Ca6As2PCl3 (C2/m) by r²SCAN+rVV10 -> formation energy relative to the convex hull 29 meV/atom, cohesive energy E_c 4.19 eV per atom, volumetric mass density 2.83 g/cm³